Sr2PtAl in R3m, #160 by DFT-HSE06 → density of states N(E) averaged over approximately E_F ± 0.2 eV 0.665 states/eV per atom, average v_F 5.310 10⁵ m/s
Ni2SnSb in R-3m, on the lattice of Au2SnSb by AM05 → density of states N(E) averaged over approximately E_F ± 0.2 eV 0.701 states/eV per atom, average v_F 5.206 10⁵ m/s
NiAuAl2 in P3m1 by OFR2 → density of states N(E) averaged over approximately E_F ± 0.2 eV 0.426 states/eV per atom, average v_F 5.915 10⁵ m/s
InGa2PBi2 in P3m1, #156 by TASK → density of states N(E) averaged over approximately E_F ± 0.2 eV 0.092 states/eV per atom
Au2In2BiSb in P-4m2, +3% biaxial strain in the (001) plane by r2SCAN+SOC → density of states N(E) averaged over approximately E_F ± 0.2 eV 0.383 states/eV per atom, average in-plane stress (σ_xx + σ_yy)/2 (tensile > 0) 2.504 GPa
MoTa3 in Immm, #71, at 8 GPa by DFT-r2SCAN → density of states N(E) averaged over approximately E_F ± 0.2 eV 0.861 states/eV per atom, average v_F 5.035 10⁵ m/s
CsCl-type CoSi in Pm-3m, #221 by r2SCAN+SOC → density of states N(E) averaged over approximately E_F ± 0.2 eV 0.511 states/eV per atom, largest single-site spin moment (m_max) 0.942 μ_B, magnitude of the largest atomic orbital magnetic moment 0.017 μ_B
WPd4 in I4/m, #87 by PBEsol+SOC → density of states N(E) averaged over approximately E_F ± 0.2 eV 0.750 states/eV per atom
ScPd2ZnGa2 in P-3m1, #164, constrained to the ScPd2AgGa2 lattice by DFT-PBEsol → density of states N(E) averaged over approximately E_F ± 0.2 eV 0.531 states/eV per atom
YAlC in Cmcm, #63 by AM05 → density of states N(E) averaged over approximately E_F ± 0.2 eV 0.137 states/eV per atom
Ti3Mn2Fe in P4/mmm, #123, -1.5% biaxial strain parallel to (001) by PBEsol+SOC (remark: doubtful) → density of states N(E) averaged over approximately E_F ± 0.2 eV 0.871 states/eV per atom, largest single-site spin moment (m_max) 0.412 μ_B, magnitude of the largest atomic orbital magnetic moment 0.010 μ_B
CaTi2Pt3 in P4/mmm, #123 by DFT (LDA) → density of states N(E) averaged over approximately E_F ± 0.2 eV 1.031 states/eV per atom
PdAuCu in I4mm, #107 by DFT-r2SCAN → density of states N(E) averaged over approximately E_F ± 0.2 eV 0.313 states/eV per atom, average v_F 8.403 10⁵ m/s, free-carrier plasma energy averaged over all directions 6.691 eV, free-carrier plasma energy in the ab plane 6.650 eV, c-axis unscreened plasma energy 6.774 eV, orientationally averaged ρλ figure of merit 10.46 10⁻¹⁶ Ω m²
Zr6PtSb2 in P-62m, #189 by DFT-HSE06 → density of states N(E) averaged over approximately E_F ± 0.2 eV 0.484 states/eV per atom
Zr6PtAl2 in P-62m, #189 by DFT-HSE06 → density of states N(E) averaged over approximately E_F ± 0.2 eV 0.757 states/eV per atom, isotropic shear modulus μ (Hill approximation) 59.51 GPa, Hill Young's modulus E_H 152.7 GPa, single-crystal elastic constant C11 196.1 GPa, single-crystal elastic constant C12 83.74 GPa, single-crystal elastic constant C13 75.75 GPa
Zr2RuIn in P4/mmm, #123, at 4 GPa by TPSS → density of states N(E) averaged over approximately E_F ± 0.2 eV 0.790 states/eV per atom, average v_F 2.799 10⁵ m/s
Ta2Hf2GeSi in P4mm, #99 by DFT-r2SCAN → density of states N(E) averaged over approximately E_F ± 0.2 eV 0.572 states/eV per atom
Hf2CN in Pmmn, #59 by DFT-r2SCAN → density of states N(E) averaged over approximately E_F ± 0.2 eV 0.182 states/eV per atom
Sr2AuSb in P4/mmm, #123 by r2SCAN+D3(BJ) → density of states N(E) averaged over approximately E_F ± 0.2 eV 0.286 states/eV per atom, average v_F 6.549 10⁵ m/s
YPtAuAg in I-4m2, #119, +1% uniaxial strain parallel to [001] by DFT-HSE06 → density of states N(E) averaged over approximately E_F ± 0.2 eV 0.297 states/eV per atom, average v_F 6.999 10⁵ m/s, energy relative to the unstrained structure 0.783 meV atom⁻¹, applied uniaxial stress (σ > 0 for tension) 1.336 GPa
PtZn2 in I4/mmm by HSE12+SOC → density of states N(E) averaged over approximately E_F ± 0.2 eV 0.296 states/eV per atom, average v_F 8.284 10⁵ m/s
NiAs-type PtSn in P63/mmc, +1.6% biaxial strain in the (11-20) plane by WC → density of states N(E) averaged over approximately E_F ± 0.2 eV 0.395 states/eV per atom, average v_F 9.127 10⁵ m/s, energy relative to the unstrained structure 4.978 meV atom⁻¹, average in-plane stress (σ_xx + σ_yy)/2 (tensile > 0) 2.473 GPa
Ti6ZnTe2 in P-62m, #189 by SCAN (remark: doubtful: the average over energy may be far from the value at the Fermi level itself, and can even change the other way) → density of states N(E) averaged over approximately E_F ± 0.2 eV 0.695 states/eV per atom
MgLi5 in P-62m, #189 by DFT-PBEsol → density of states N(E) averaged over approximately E_F ± 0.2 eV 0.467 states/eV per atom
ZrMo5Ge2 in P-4m2, #115 by DFT-PBEsol → density of states N(E) averaged over approximately E_F ± 0.2 eV 0.474 states/eV per atom, isotropic shear modulus μ (Hill approximation) 116.5 GPa, Hill Young's modulus E_H 298.4 GPa, single-crystal elastic constant C11 428.6 GPa, single-crystal elastic constant C12 130.1 GPa, single-crystal elastic constant C13 134.5 GPa
Mo5W in P4/mmm, #123 by optB86b-vdW (remark: doubtful) → density of states N(E) averaged over approximately E_F ± 0.2 eV 0.561 states/eV per atom
ordered Y2In0.5Al0.5 in P-6m2, #187 by DFT-PBEsol → density of states N(E) averaged over approximately E_F ± 0.2 eV 1.367 states/eV per atom, isotropic shear modulus μ (Hill approximation) 27.36 GPa, Hill Young's modulus E_H 71.05 GPa, single-crystal elastic constant C11 94.09 GPa, single-crystal elastic constant C12 61.57 GPa, single-crystal elastic constant C13 28.79 GPa
Ca4CoCuAg2N2 in I4/mmm, on the lattice of Sr4CoCuAg2N2 by DFT-PBEsol → density of states N(E) averaged over approximately E_F ± 0.2 eV 0.539 states/eV per atom, DOS spin polarization near E_F -14.56 %, largest single-site spin moment (m_max) 0.921 μ_B
Tl4SbBi3 in P-43m, #215, constrained to the In4SbBi3 lattice by AM05 → density of states N(E) averaged over approximately E_F ± 0.2 eV 0.152 states/eV per atom
Pd3In in Pm-3m, +0.75% biaxial strain in the (111) plane by DFT-PBEsol → density of states N(E) averaged over approximately E_F ± 0.2 eV 0.834 states/eV per atom, average v_F 3.468 10⁵ m/s, energy relative to the unstrained structure 1.531 meV atom⁻¹, average in-plane stress (σ_xx + σ_yy)/2 (tensile > 0) 2.044 GPa
CoPt3 in Pm-3m, #221, +3% biaxial strain parallel to (001) by DFT-HSE06 → density of states N(E) averaged over approximately E_F ± 0.2 eV 0.486 states/eV per atom, DOS spin polarization near E_F -9.21 %, largest single-site spin moment (m_max) 2.515 μ_B, energy relative to the unstrained structure 15.00 meV atom⁻¹, average in-plane stress (σ_xx + σ_yy)/2 (tensile > 0) 5.904 GPa; vs measured: unstrained CoPt3 (L1_2 ordered, Pm-3m): ordered moment = 1.64 μB (for Co, bulk, chemically ordered, polarized neutron scattering)
In2S2Te in R3m by LDA (VWN) → density of states N(E) averaged over approximately E_F ± 0.2 eV 0.261 states/eV per atom